We ran BEEF-vdW, on RPBE's structures on the (10-2) surface of Pd2ZnSi [#4] (slab: large) and found that its ΔE_ads of H* (DFT, BEEF-vdW) is 0.08 eV, its adsorption energy ΔE_ads of CO calculated with the BEEF-vdW functional is -0.80 eV and its BEEF-vdW adsorption energy of H relative to that of CO is 0.88 eV.

We ran BEEF-vdW, on RPBE's structures on the (114) surface of MgPd2Sb [I4/mmm] (slab: large) and found that its ΔE_ads of H* (DFT, BEEF-vdW) is -0.10 eV, its adsorption energy ΔE_ads of CO calculated with the BEEF-vdW functional is -0.69 eV and its BEEF-vdW adsorption energy of H relative to that of CO is 0.59 eV.

We ran BEEF-vdW, on RPBE's structures on the (112) surface of Rh15IrAs8 [#111] (slab: large) and found that its ΔE_ads of H* (DFT, BEEF-vdW) is -0.34 eV, its ΔE_ads of S* (DFT, BEEF-vdW) is -0.84 eV and its BEEF-vdW adsorption energy difference (H minus S) is 0.50 eV.

When the (001) surface of CaCu9In2 [P4/mbm] is calculated with BEEF-vdW, on RPBE's structures (remark: relaxed again to a volume 8% larger than its try's), the ΔE_ads of H* (DFT, BEEF-vdW) is 0.14 eV.

When the (111) surface of RuRh7As4 [#215] (slab: large) is calculated with BEEF-vdW, on RPBE's structures, the ΔE_ads of H* (DFT, BEEF-vdW) is -0.25 eV, the ΔE_ads of S* (DFT, BEEF-vdW) is -0.99 eV and the BEEF-vdW adsorption energy difference (H minus S) is 0.73 eV.

When the (110) surface of Fe2AlGe [Fm-3m] is calculated with BEEF-vdW, on RPBE's structures, the ΔE_ads of H* (DFT, BEEF-vdW) is -0.40 eV, the ΔE_ads of N* (DFT, BEEF-vdW) is -0.86 eV and the BEEF-vdW adsorption energy difference (H minus N) is 0.46 eV.

When the (0001) surface of Ti3C2O2 [#166] (slab: large) is calculated with BEEF-vdW, on RPBE's structures, the ΔE_ads of H* (DFT, BEEF-vdW) is -0.19 eV.

We ran BEEF-vdW, on RPBE's structures on the (111) surface of Pd6In2B [#225] (slab: large) and found that its ΔE_ads of H* (DFT, BEEF-vdW) is -0.38 eV, its ΔE_ads of S* (DFT, BEEF-vdW) is -0.98 eV and its BEEF-vdW adsorption energy difference (H minus S) is 0.60 eV.